Calculated properties

Crystal  Symmetry  System  Method  Remark  Result  measured
Ga4B2Sb3P3  P1, No. 1  -  PET-MAD-S 1.6 (machine-learned potential)  -  average volume per atom 20.3 Å^3/atom  -
TaNb2AsP2  Cm  -  MACE-MPA-0 (machine-learned potential)  -  average volume per atom 16.2 Å^3/atom  -
ScNbCo2Sb2  R3m, No. 160  -  PET-OMat-S (machine-learned potential)  -  average volume per atom 18.2 Å^3/atom  -
Cu3Pt  Pm-3m, No. 221  -  SCAN  -  density of electronic states g(E) within roughly 0.2 eV on either side of the Fermi level 0.434 states/eV per atom; Fermi-surface average of vF 6.120 10⁵ m/s  -
SnGe  Imm2, No. 44  -  DFT (r2SCAN)  -  density of electronic states g(E) within roughly 0.4 eV on either side of the Fermi level 0.072 states/eV per atom  -
Ga4As3P  P-43m  -  GFN1-xTB (tight binding)  -  G_Hill 30.82 GPa; aggregate Young's modulus Y (VRH) 79.07 GPa; formation energy referenced to the F-43m phases of GaP and GaAs -14.63 meV/atom; isotropic Poisson ratio (VRH) 0.283; estimated Vickers hardness (empirical correlation) 4.654 GPa; vL (polycrystal) 4.652 km/s  -
SnTe  R-3m, No. 166  -  DFT-PBEsol  -  computed band gap 0.00 eV  SnTe (NaCl type, Fm-3m): band gap = 0.18 eV (at L)
HfZrS2O2  Cmmm, No. 65  -  DFT-PBE  doubtful: the cell and its end members may not have kept one structure  formation energy referenced to the Cmmm phases of HfZrO4 and HfZrS4 104.4 meV/atom  -
B2 ScAg  Pm-3m  (110) surface, 4.9 Å film  r²SCAN+rVV10  -  density of electronic states g(E) within roughly 0.2 eV on either side of the Fermi level 1.055 states/eV per atom  -
Al8Te4SeS3  -  V_Al× (site 3 of 4) in a sheet, 32-atom cell  DFT (r2SCAN)  -  computed energy of the lowest unoccupied state relative to the highest occupied state 0.000 eV  -
Ti2ZrS6  P-3m1, No. 164  Zr_Ti×, 36-atom cell  optB88-vdW  -  computed energy of the lowest unoccupied state relative to the highest occupied state 0.166 eV  -
CdHgSSe  R3m  (11-20) surface, 6.4 Å film  DFT (r2SCAN)  -  CBM depth below vacuum 4.38 eV  -